Computed values

NbMo3Se6Te2 (P3m1), I substituting for Te (site 1 of 2), 1 in 8 by r²SCAN+rVV10 => lattice parameter a 3.403 Å, length of lattice vector c 26.54 Å, doped-site bond distance d_avg, averaged over the 3 nearest neighbours 2.776 Å, change in cell volume per atom -0.111 %
(10-10)-oriented BaRh2Sn surface (P6_3/mmc, #194), 11.8 Å film by BLYP (remark: doubtful: it includes the strain energy of another functional's geometry) => specific surface energy 1.03 J m-2
D023 ZrAl3 (I4/mmm) by LDA => theoretical energy band gap 0.00 eV [experiment: band gap = 0 eV (tetragonal, a metal, no gap)]
AuGa (P63/mmc), (11-20) surface, 3.8 Å film by r²SCAN => electronic density of states near the Fermi level (within about 0.2 eV) 0.369 states/eV per atom
(110)-oriented Ca2AuN surface (Cmcm, #63), 3.4 Å film by GGA-PBEsol => theoretical energy band gap 0.58 eV
NbTi2Si2C5 (P3m1, #156), neutral C-on-Si antisite defect (C_Si) (site 1 of 2), 30-atom cell, from the pure elements by GGA-PBEsol => E_f 4.09 eV
(110)-oriented ScTiIrNi surface (F-43m, #216), 6.6 Å film by HSE => theoretical energy band gap 0.00 eV
Ta3V7Ge6 (P-62m), neutral V vacancy (8-fold site), 32-atom cell, from the pure elements by HSE (remark: doubtful: it includes the strain energy of another functional's geometry) => E_f 2.35 eV